DFT results

O in place of one Al atom 5.7 Å below the Al-terminated NiAl(100) surface, O relaxes off the site / BEEF-vdW on rescaled rev-vdW-DF2 geometries (remark: the same calculation in rev-vdW-DF2 missed its lab check on pure metals; the clean slab may be magnetic) / substitution energy ΔE$_{sub}$ (O reservoir: H$_2$O gas minus H$_2$, Al reservoir: solid Al): 3.78 eV